## Al3PAsSb (space group Cm, No. 8), (010) surface, 8.2 Å thick
PET-OMAD-S+D3(BJ) (machine-learned potential) results
surface energy: 1.00 J/m2

## CaZn3O4 (space group Amm2), (010) surface, 7.8 Å film
WC results
remark: doubtful: the cell's symmetry or starting geometry may have kept it from a lower structure
surface energy: 2.55 J/m2

## CoNi2Si6 (space group P-3m1, No. 164), (10-10) surface, 13.0 Å thick
PBE results
remark: doubtful: it includes the strain energy of another functional's geometry
surface energy: 1.54 J/m2

## PbSn4Se5 (space group I4/mmm), (100) surface, 4.2 Å film
PET-OMAD-S (machine-learned potential) results
surface energy: 0.24 J/m2

## BSb (space group F-43m), (110) surface, 7.5 Å film
RPBE results
remark: doubtful: it includes the strain energy of another functional's geometry
surface energy: 1.03 J/m2

## Ti2WSi6 (space group C2/m), (100) surface, 8.1 Å film
PW91 results
remark: doubtful: it includes the strain energy of another functional's geometry
surface energy: 1.60 J/m2

## Sc3RuC4 (space group Immm), (100) surface, 6.6 Å film
LDA results
remark: doubtful: it includes the strain energy of another functional's geometry
surface energy: 2.61 J/m2

## Fe3Co2 (space group R-3m, No. 166), (0001) surface, 4.1 Å thick
CHGNet 0.3.0 (machine-learned potential) results
surface energy: 1.60 J/m2